crystal & system & functional & remark & result \\
\hline
stack of MoS2, MoS2 and WS2 (bottom to top) in AbA BaB CbC stacking & stacking notation starts at the bottom, capitals mark anions, common in-plane lattice imposed on the layers & rev-vdW-DF2 with spin-orbit coupling & not checked against measurements & calculated electronic band gap 1.06 eV \\
α-In$_2$Se$_3$-type Ga$_2$Se$_3$ monolayer & biaxial strain of -2%, optimized from a polar starting geometry, lower metal four-coordinate and upper metal six-coordinate & DFT (PBEsol) & not checked against measurements & calculated electronic band gap 1.00 eV \\
wurtzite AlN doped with O (12.5% of anion sites), charge-compensated by cation vacancies (4.17% of cation sites) & no applied stress or strain, modeled with an Al$_{46}$N$_{42}$O$_6$ cell & HSE06 on r²SCAN+rVV10 geometries & this method missed its lab check & calculated electronic band gap (counting any defect levels) 4.52 eV \\
silicon-doped HfO$_2$ in the polar Pca2_1 phase, Si on 6.25% of cation sites & (001)-oriented film at +1% biaxial strain, single Hf$_{30}$Si$_2$O$_{64}$ special quasirandom structure & DFT (PBEsol) & not checked against measurements; the polar phase is strongly distorted & calculated electronic band gap (counting any defect levels) 4.33 eV \\
polar orthorhombic (Pca21) Hf0.5Zr0.5O2 with Ti on 6.25% of the cation sites & (111) film at 0% biaxial strain, one quasi-random Hf15Zr15Ti2O64 cell, uniform polarization reversal with oxygen crossing the cation planes, through Pbcm & HSE06 on r²SCAN+rVV10 geometries & - & calculated electronic band gap (at the transition state) 4.72 eV \\
tetragonal (P42/nmc) Hf0.5Zr0.5O2 with La on 6.25% of the cation sites and compensating vacancies on 1.56% of the O sites & clamped to the polar phase's (001) plane at -2% biaxial strain, in its own lowest orientation, one quasi-random Hf15Zr15La2O63 cell & HSE06 on r²SCAN+rVV10 geometries & not checked against measurements & calculated electronic band gap (counting any defect levels) 5.48 eV \\
wurtzite GaN with Mg on 25% of the cation sites and Zr on 25% of the cation sites & stress-free, one quasi-random Ga24Mg12Zr12N48 cell & DFT (LDA) & the same calculation in HSE06 missed its lab check & calculated electronic band gap (counting any defect levels) 1.86 eV \\
wurtzite Al0.75Sc0.25N with La on 8.33% of the cation sites & stress-free, one quasi-random Al32Sc12La4N48 cell, uniform polarization reversal through the layered hexagonal structure & HSE06 on r²SCAN+rVV10 geometries & - & calculated electronic band gap (at the transition state) 2.67 eV \\
an antiparallel bilayer of ZrSe2 in AbC AcB stacking & at -4% biaxial strain, sites lettered from the bottom, anions in capitals & rev-vdW-DF2 & not checked against measurements; rough, as the gap is nearly or fully closed; a negative gap means that bands overlap & calculated electronic band gap -0.20 eV \\
wurtzite AlN alloyed with B and Y at 16.7% and 16.7% of the cation sites, respectively & stress-free, Al$_{32}$B$_8$Y$_8$N$_{48}$ SQS supercell, one configuration & r²SCAN+rVV10 & the same calculation in HSE06 missed its lab check & calculated electronic band gap (counting any defect levels) 2.74 eV \\
rock-salt MgO with 2 Be for Mg in 16 formula units & one quasi-random cell, (001) film clamped to the lattice of TiN, space group P1 & HSE06 on r²SCAN+rVV10 geometries & not checked against measurements & calculated electronic band gap 6.27 eV \\
polar orthorhombic Hf$_{0.5}$Zr$_{0.5}$O$_2$ (space group 29) with cation-site Ca at 3.12% and compensating O vacancies on 1.56% of the O sublattice & biaxially strained (+3%) (001) film, single Zr$_{16}$Hf$_{15}$CaO$_{63}$ SQS, coherent polarization reversal by exchange of the polar and nonpolar spacer layers & HSE06 on r²SCAN+rVV10 geometries & - & calculated electronic band gap (at the transition state) 5.11 eV \\